Simulation summary

According to HSE06-D3(BJ)//r2SCAN+rVV10, the etch step I(g) → I (on its neighbour Si), with the surface's Si-Si (the named bond) parted, and Si-H formed (the first reaction of I• near the Si-Si dimer bond of (*Si)2(*SiH)SiI) on dimer-reconstructed Si(100)-(2×1) surface with each dimer atom capped by one H (in-plane supercell area: 1.18 nm2) (remark: not checked against measurements; the gas has taken charge in one state, which semilocal DFT tends to put too low; without the halogen atom's spin-orbit coupling) has an initial-state adsorption energy E_ads (negative values indicate binding) of -0.54 eV.

At the r2SCAN+rVV10 level, the reaction O-H* + Ni(EtCp)2 → O-Ni(EtCp)* + EtCpH (first ligand exchange) on α-cristobalite SiO2(101) with 4.9 single silanols per nm² (1.63 nm² cell) (remark: not checked against measurements) shows a binding energy before reaction (negative if bound) of -0.84 eV, a reaction energy from separated reactants to separated products of 0.33 eV, an E(separated products, best site found) − E(separated reactants) of 0.23 eV, a reaction energy from separated reactants to adsorbed products, before desorption of -0.45 eV and a product desorption energy of 0.78 eV.

According to r2SCAN+rVV10, the reaction Ge2H6(g) → Ge2H5* + H* (dissociative adsorption) at the two atoms of one dimer (bare Ge and bare Ge) on chlorine-passivated (2×1) reconstruction of the germanium (001) surface, outside the reaction site (2.56 nm² simulation cell) (remark: not checked against measurements) has a binding energy before reaction (negative if bound) of -0.86 eV and a reaction energy ΔE, separated reactants → product of -1.97 eV.

At the r2SCAN+rVV10 level, the reaction O-H* + WF6 → O-WF5* + HF (first ligand exchange) on hydroxylated (111) surface of bixbyite-type In2O3, bearing 3.4 bridging OH groups per square nanometre (1.78 nm² simulation cell) (remark: not checked against measurements; other bonds change too) shows a binding energy before reaction (negative if bound) of -2.30 eV, a reaction energy from separated reactants to separated products of -1.04 eV, a reaction energy from separated reactants to adsorbed products, before desorption of -2.08 eV and a product desorption energy of 1.04 eV.

According to HSE06-D3(BJ)//r2SCAN+rVV10, the ligand transfer F* + AlCl(CH3)2 → CH3* + AlFCl(CH3), which hands CH3 to a top Zr atom (originally bonded to 5 F and 3 O; already with 1 CH3 in place of as many F) on m-ZrO2(-111) fluorinated to 18.0 F per nm² (in-plane supercell area: 1.33 nm2) (remark: not checked against measurements; the starting surface has a lower form; the surface is metastable, as it has a lower form) has an initial-state adsorption energy E_ads (negative values indicate binding) of -1.69 eV and a reaction energy from the separated reactants to the separated products of 0.60 eV.

At the RPBE//r2SCAN+rVV10 level, the reaction B-N-H* + BCl3 → B-N-BCl2* + HCl (next cycle's ligand exchange; following N-H* + BCl3 → N-BCl2* + HCl and then N-BCl2* + NH3 → N-BCl(NH2)* + HCl and then N-BCl(NH2)* + NH3 → N-B(NH2)2* + HCl; the grafted B is bonded to one NH of the surface) on β-Si3N4(0001) with NH2 at 6.0 × 10¹⁴ cm⁻² and NH at 6.0 × 10¹⁴ cm⁻² (computational cell spanning 1.50 nm^2) (remark: not checked against measurements) shows an initial-state adsorption energy ΔE_ads (negative if energetically favourable) of -0.70 eV, a reaction energy from separated reactants to separated products of -0.37 eV, a reaction energy from isolated reactants to adsorbed products (before desorption) of -0.62 eV and a gaseous product desorption energy of 0.25 eV.

According to r2SCAN+rVV10, the reaction B(C2H5)3(g) → B(C2H5)2* + C2H5* (dissociative adsorption; B(C2H5)2 goes to the N atom and C2H5 to the Al atom) at two bonded surface atoms (bare Al and bare N) on clean AlN(10-10) (1.23 nm² cell) (remark: not checked against measurements) has an initial-state adsorption energy ΔE_ads (negative if energetically favourable) of -2.10 eV and a product energy relative to the isolated reactants of -2.47 eV.

According to r2SCAN+rVV10, the reaction O-H* + SiH(NMe2)3 → O-SiH(NMe2)2* + HNMe2 (first ligand exchange) on α-Al2O3(0001) surface, hydroxylated to 5.1 terminal OH nm⁻² and 5.1 bridging OH nm⁻² (1.37 nm² simulation cell) (remark: not checked against measurements) has a binding energy before reaction (negative if bound) of -1.10 eV, a reaction energy from separated reactants to separated products of -1.17 eV, an E(separated products, best site found) − E(separated reactants) of -1.28 eV, a reaction energy from separated reactants to adsorbed products, before desorption of -1.60 eV and a product desorption energy of 0.43 eV.